Computed values

Crystal	Space group	Functional	Result
Hf5Si3	P63/mcm	r2SCAN	surface energy γ of the lowest-energy face in its most stable termination 1.73 J/m^2; WF of the most easily formed facet in its most stable termination 4.15 eV
PdAs2	Pa-3	r2SCAN+rVV10	surface energy γ of the lowest-energy face in its most stable termination 1.07 J/m^2
Ta4C3	R3m, No. 160	r2SCAN	surface energy γ of the lowest-energy face in its most stable termination 3.47 J/m^2
antiperovskite InY3C	-	r2SCAN+rVV10	surface energy γ of the lowest-energy face in its most stable termination 1.15 J/m^2; WF of the most easily formed facet in its most stable termination 3.15 eV
Ta3AsTe3	P63/m, No. 176	r2SCAN+rVV10	surface energy γ of the lowest-energy face in its most stable termination 0.46 J/m^2; WF of the most easily formed facet in its most stable termination 4.89 eV
AlLa3	Pm-3m, No. 221	r2SCAN	surface energy γ of the lowest-energy face in its most stable termination 0.78 J/m^2; WF of the most easily formed facet in its most stable termination 3.05 eV
Sc5O2	C2/c, No. 15	r2SCAN	surface energy γ of the lowest-energy face in its most stable termination 1.19 J/m^2; WF of the most easily formed facet in its most stable termination 3.30 eV
Ta2NbC2	C2/c	r2SCAN	surface energy γ of the lowest-energy face in its most stable termination 2.28 J/m^2; WF of the most easily formed facet in its most stable termination 4.05 eV
Al5Mn3	I4/mmm, No. 139	r2SCAN	surface energy γ of the lowest-energy face in its most stable termination 1.10 J/m^2; WF of the most easily formed facet in its most stable termination 4.33 eV
HfYN2	R-3m, No. 166	PBEsol	surface energy γ of the lowest-energy face in its most stable termination 1.44 J/m^2; WF of the most easily formed facet in its most stable termination 1.98 eV
ScFe3Si2	P6/mmm	r2SCAN	surface energy γ of the lowest-energy face in its most stable termination 1.92 J/m^2; WF of the most easily formed facet in its most stable termination 3.48 eV
BiSc2Te	R-3m, No. 166	r2SCAN	surface energy γ of the lowest-energy face in its most stable termination 0.43 J/m^2; WF of the most easily formed facet in its most stable termination 3.50 eV